Calculated properties

gaseous Ir(CO)(PMe3), name: carbonyl(trimethylphosphine)iridium by ωB97M-V//ωB97X-D3(BJ) (remark: not checked against measurements; unsure, as CCSD(T) disagrees) → first VDE of the corresponding monoanion 1.43 eV
monoclinic ZrO₂, silicon-for-zirconium substitution adjacent to a gallium-for-zirconium substitution, charge 0, spin 1/2, about C1 symmetry, nucleus: Zr with 7 O at 2.04 to 2.36 Å, 2.16 Å from the atom with the most spin by DD-PBE0 on HSE06 geometries (remark: a lower, rearranged state exists; the isotropic part is numerically unsure by about 3 MHz; the isotropic part lacks core polarization) → isotropic ⁹¹Zr HFCC 7.88 MHz
H interstitial in amorphous In-Al-Zn-O (In:Al:Zn = 3:1:2), 154-atom supercell, sample 6 by HISS + transition-state theory with r2SCAN prefactors (remark: a learned potential made the glass; the activation energy is too high, to judge by measurements on In-Ga-Zn oxides) → Arrhenius Ea of defect diffusivity D, charge +1, 100–400 °C 1.10 eV, base-10 logarithm of the diffusivity prefactor D0 in cm²/s in the +1 charge state, 100–400 °C -1.5
gaseous Ni(SiCl3)Cp by ωB97M-V//ωB97X-D3(BJ) (remark: a ground state's spin is unsure) → singlet–triplet energy difference (singlet minus triplet) 0.3 kJ/mol
aluminum adatom on rhodium (100) by transition-state theory on r2SCAN+rVV10 (remark: this method missed its lab check on barriers; the program warned about an electronic state; the prefactor is assumed, and may be tenfold off) → adatom-surface atom exchange rate per path at 25 °C 5e-10 s⁻¹, adatom-surface atom exchange rate per path at 100 °C 1.4e-05 s⁻¹, adatom-surface atom exchange rate per path at 250 °C 1.7 s⁻¹, adatom-surface atom exchange rate per path at 400 °C 1100 s⁻¹
an O vacancy with added 2 H near the interface of Si4O5N2 on Si(001), 0.6 Å into the amorphous Si4O5N2 from interface 1 by DFT-HSE06 (remark: one site in one model; one charge is only metastable; this method missed its lab check) → E(+2/+1) − EV, with EV of Si -0.25 eV, E(+2/0) − EV, with EV of Si -1.13 eV, E(+1/0) − EV, with EV of Si -2.01 eV
Sn interstitial in a-W₃₆Si₁₄N₅₀, largest interstitial voids as initial sites, relaxed, arithmetic mean over sites by DFT-r2SCAN (remark: this method missed its lab check; a learned potential made the glass; other atoms move most in some hops; some hops don't start from their lowest state; single hops understate the barrier to diffusion) → lowest barrier for a single hop 2.36 eV
the reaction Ir(C2H4)2(Cp)* → Ir(cyclo[CCHCHCHCH])(C2H4)2* + H* on Ir(211) precovered with 7.7 NH per nm², 1.82 nm² cell by rev-vdW-DF2 (remark: this method missed its lab check on clean surfaces' barriers; an adsorbate's ring lies on the surface, and has nearly left its metal) → activation barrier relative to the adsorbed reactant 0.73 eV
ordered Hf₀.₅Zr₀.₅O₂ (Pc), tungsten-for-hafnium substitution adjacent to a fluorine-for-oxygen substitution, polar orthorhombic phase, Hf and Zr in alternate (001) planes, charge +1, spin 1, on the O site with 2 Hf and 1 Zr at a mean 2.11 Å, about C1 symmetry, nucleus: F with 1 W at 2.14 Å, 1 Hf at 2.29 Å and 1 Zr at 2.31 Å, part of the defect, 2.14 Å from the atom with the most spin by PBEsol on HSE06 geometries → ∫(ρ↑ − ρ↓) dV over the atom's Voronoi cell 0.059 electrons
the aqueous cleavage of the Sn-O bond of SnF3-OSi(OH)3 (a cluster model of a silicate of Sn) by OH⁻, 3 further explicit waters, etchant at 1 mol/L, hydrolysis by LC-ωPBE-D3(BJ)/SMD//B3LYP-D4 (remark: this method missed its lab check; the change with temperature is unreliable; the metal has fewer neighbors than in many solids, so may react far more easily than its film; the metal may hold too few waters; ωB97M-V's barriers on metals are below measured ones; forms with a further bridge, which can be much lower, were left out) → log10 of the reaction rate per bond in 1/s from the Eyring equation at 80 °C with 1 M etchant 4.9
Mo(110)-(2×1) with 0.5 ML of O in threefold hollow sites, C atom (in C12H27HfO3; bonded to O and 3 C; one of 3 alike) of reacted Hf(OtBu)4 (split into C12H27HfO3 (on O) and C4H9O (on Mo)), at a coverage of 0.55/nm² by r2SCAN+rVV10 (remark: other products may be lower) → C–O bond length 1.42 Å, lower end of the C–C bond-length range 1.52 Å, d_max(C–C) 1.53 Å, height h above the top non-H atom of the adsorbate-free slab 3.4 Å
an O vacancy near the interface of HfO2/SiO2 on Si(001), 0.1 Å into the amorphous HfO2 from interface 3, the second interface of SiO2 with HfO2, at a site bonded to 2 Hf + 1 Si by TASK (remark: one site in one model; one charge is only metastable; the same calculation in HSE06 missed its lab check) → E(+1/0) − EV, with EV of Si -1.13 eV
theta-Al₂O₃, nitrogen-for-oxygen substitution adjacent to a hafnium-for-aluminum substitution, charge -1, spin 1/2, on the Al site with 6 O at a mean 1.93 Å and the O site with 4 Al at a mean 1.93 Å, about Cs symmetry, nucleus: O with 3 Al at 1.77 to 1.86 Å, 3.4 Å from the atom with the most spin by DD-PBE0 on HSE06 geometries → isotropic ¹⁷O hyperfine constant A_iso -34.6 MHz, A_dip(¹⁷O) (A∥ = A_iso + 2A_dip) -3.51 MHz, e²qQ/h for ¹⁷O 3.06 MHz, ∫(ρ↑ − ρ↓) dV over the atom's Voronoi cell 0.050 electrons
wurtzite AlN, carbon-for-aluminum substitution, net spin moment: 1 μB for charge +2, 0 μB for charge +1 by DD-r2SCAN (remark: one vibration describes it poorly; from an extrapolated curve; such values missed their lab check) → Huang–Rhys factor in charge state +2, starting from the geometry of charge state +1 47
α-GaN, interstitial fluorine atom adjacent to a scandium-for-gallium substitution, charge 0, spin 1/2, about Cs symmetry, nucleus: F with 1 Sc at 1.94 Å and 1 N at 2.17 Å, part of the defect, 2.17 Å from the atom with the most spin by DFT-HSE06 (remark: this charge is never the stable one) → ∫(ρ↑ − ρ↓) dV over the atom's Voronoi cell 0.074 electrons, atomic s spin population ρs (PAW sphere) 0.003 electrons, p contribution to the site's PAW-sphere spin magnetisation 0.066 electrons
amorphous multicomponent oxide with In, Ga and Zn cations in a mole ratio of 5:1:6, O atom (neighbours Zn at 1.96 Å (which has 4 O), Zn at 1.98 Å (4 O), Zn at 2.03 Å (4 O), In at 2.20 Å (5 O); 2.44 Å from the defect) at an O vacancy (charge 0; the missing O was bonded to 2 In and 2 Zn; nearest metals In at 1.6 Å, In at 1.9 Å, Zn at 2.3 Å, Zn at 2.7 Å and Zn at 2.9 Å) by r2SCAN with a full core hole (remark: such values missed their lab check; a learned potential made the glass) → chemical shift of the O K absorption edge onset vs. the same atom with the defect absent -0.08 eV, ΔE_centroid (O K-edge XAS, relative to the same atom without the defect) -0.44 eV